Simulation summary

When the surface reaction C4(star, ad) → CCC(ad) + C(ad) on the Si-terminated CoSi2(111) slab (star-C4: three bare carbon atoms around a fourth) is calculated with optB88-vdW//rev-vdW-DF2 (remark: not checked against measurements; the surface itself rearranges), the reaction energy with each species adsorbed separately is 0.14 eV.
We ran r²SCAN on HSE06 geometries on a pair made of the H interstitial and Ge incorporated on the Si sublattice in alpha-quartz SiO2 (charge 0, spin 1/2, about C1 symmetry, nucleus: Si with 4 O at 1.60 to 1.61 Å, 3.21 Å from the atom with the most spin) (remark: this charge is never the stable one; the isotropic part lacks core polarization) and found that its Si-29 contact hyperfine constant is -14.6 MHz and its A_dip(²⁹Si) (A∥ = A_iso + 2A_dip) is -1.66 MHz.
We ran RPBE//r²SCAN+rVV10 on the reaction Si2H6(g) → SiH3* + SiH3* (dissociative adsorption; the two halves go to facing atoms of two dimer rows) at whichever two nearby dimer atoms give the lowest path (bare Si and bare Si) on clean dimer-reconstructed Si(001)-2×1, four dimers per supercell (1.18 nm² supercell) (remark: r2SCAN+rVV10 missed its lab check on barriers; a spin crossing wasn't calculated; a state with two lone dangling bonds may have a lower, spin-polarized form; its electronic state is in doubt) and found that its reverse barrier is 1.95 eV.
When the intrinsic stacking fault (ISF) on (111) in cubic AlAs (aluminum arsenide) (space group No. 216) (stretched by 3% perpendicular to the plane, with the work term for that constant stress included) is calculated with HSE06 on r²SCAN geometries, the change in electron potential energy across the fault in the direction of the cation face is 0.040 eV.
We ran harmonic transition-state theory on RPBE//rev-vdW-DF2 on Ti(NH2)* → Ti* + NH2* on the N/Ti-terminated (100) surface of TiN and found that its lg(k_fwd/s⁻¹) at 200 °C is -4.9, its lg(k_fwd/s⁻¹) at 300 °C is -1.8, its lg(k_fwd/s⁻¹) at 400 °C is 0.3 and its log10 of the site-normalized backward rate constant in s⁻¹ at unit coverages, 300 °C is 9.8.
When a vacant O site with NH introduced, located close to where amorphous SiO2 meets amorphous InGaZnO4 in model 2 (at a depth of 1.7 Å in amorphous SiO2 from interface 1) is calculated with HISS (remark: one site in one model; not checked against measurements), the binding energy (positive if bound) relative to a free NH radical, charge 0 before and after is 7.10 eV and the binding energy of NH relative to the free radical (Fermi energy at the a-InGaZnO4 conduction-band minimum, positive if favourable) is 7.10 eV.
When an O vacancy in a stack of amorphous Al2O3 between Pt(111) electrodes (3.2 Å from the electrode's outer plane at interface 1, in the amorphous Al2O3, at a site bonded to 3 Al, 9.9×10¹³ per cm²) is calculated with DFT (PBEsol) (remark: one site in one model; the defect moves or rebonds away from this site; includes a wider rearrangement of the stack; not checked against measurements), the defect formation energy at the electrode Fermi level, referenced to O2 molecules is 2.66 eV, the energy to transfer this site's O into an inner interstitial site of the electrode (negative if energetically favourable) is 3.73 eV and the ΔE for O transfer from this site to the nearest interface (negative = exothermic) is 1.69 eV.
When the reactant complex of the gas-phase abstraction CuCl + SiH3 → Cu + SiH3Cl (doublet) is calculated with ωB97X-D3(BJ), the Cu–Cl distance (bond broken in the reaction) is 2.10 angstrom, the Mayer bond order of the Cu–Cl bond broken in the reaction is 0.95, the Si–Cl separation for the bond created by the reaction is 3.87 angstrom and the Mayer bond order for the silicon–chlorine bond established in the course of the reaction is 0.09.
We ran r²SCAN+rVV10 on Te(tBu)2 adsorbed on hydroxylated α-Al2O3(0001), with 15.3 bridging OH per nm² (coverage 0.73 × 10¹⁴ cm⁻², molecular state) and found that its Bader charge on the adsorbate (net, positive for electron loss) is 0.05 e and its VL shift upon adsorption is -0.05 eV.
We ran HSE06 on r²SCAN geometries on a Ga atom (bonded to 4 O; 2.48 Å from the defect) at an O vacancy holding two H (charge +2; as one H on metal and a hydroxyl; the missing O was bonded to 1 In, 1 Ga and 1 Zn; nearest metals Zn at 1.9 Å, Ga at 2.0 Å, In at 2.5 Å, Ga at 2.7 Å and Ga at 3.1 Å) in InGaZnO4 (amorphous) (remark: such values missed their lab check; a learned potential made the glass) and found that its ⁷¹Ga quadrupole coupling C_Q (eQV_zz/h) is 28.5 MHz.
When the aqueous reaction HF + Si(OH)3(OSi(OH)2(OSi(OH)3)) → Si(OH)4 + Si(OH)3(OSiF(OH)2) (undissociated solutes at 1 mol L⁻¹ in pure water, no explicit solvent molecules) is calculated with ωB97M-V/SMD//B3LYP-D4 (remark: checked against only a few measurements; the continuum hydrates HF too weakly), the reaction free energy at 25 °C is -29.6 kJ/mol and the change in electronic energy on reaction is -5.0 kJ/mol.
We ran detailed balance with unit sticking on optB88-vdW//rev-vdW-DF2 on the SiI(CH3)3 adsorbate on Cu(111) (remark: the same calculation in rev-vdW-DF2 missed its lab check on binding energies) and found that its log₁₀ of the desorption rate coefficient in s⁻¹ at 200 °C is 8.4, its log₁₀ of the desorption rate coefficient in s⁻¹ at 300 °C is 9.7 and its log₁₀ of the desorption rate coefficient in s⁻¹ at 400 °C is 10.6.
We ran HSE06 hybrid DFT on zinc substituting for tin in a free-standing black-phosphorus-like puckered SnS monolayer and found that its most stable charge state for EF at midgap is 0.00 e, its stable charge state, max. is 2 e and its smallest stable q (signed) is 0.00 e.
We ran RPBE-D3//r²SCAN+rVV10 on Hf(NMe2)4 adsorbed on hydroxylated β-Ga2O3(010), with 5.8 terminal OH and 5.8 bridging OH per nm² (coverage 0.73 × 10¹⁴ cm⁻², molecular state) (remark: not checked against measurements; at best metastable, as a reacted form is lower in r2SCAN+rVV10) and found that its ΔE_ads (negative means binding) is -1.40 eV.
When the gas-phase dissociative ionization e⁻ + GaMe2(CH2tBu) → GaMe(CH2tBu) + CH3⁺ + 2 e⁻ is calculated with ωB97M-V//ωB97X-D3(BJ) (remark: not checked against measurements), the thermochemical threshold at 0 K is 12.96 eV.
When an O vacancy near the interface of monoclinic HfO2(001) on amorphous SiO2 (site 1.5 Å inside monoclinic HfO2, counted from interface 1, coordinated to 3 Hf) is calculated with HSE06 hybrid DFT (remark: one site in one model; this method missed its lab check), the unrelaxed (vertical) level for charge 0→-1, measured up from the VBM of monoclinic HfO2 is 6.10 eV, the reorganisation energy released in charge state -1 after vertical charge transition from 0 is 0.66 eV, the unrelaxed (vertical) level for charge -1→0, measured up from the VBM of monoclinic HfO2 is 4.51 eV, the reorganisation energy released in charge state 0 after vertical charge transition from -1 is 0.93 eV and the mass-weighted structural difference between the equilibrium geometries in charge states 0 and -1 is 2.9 amu^½ Å.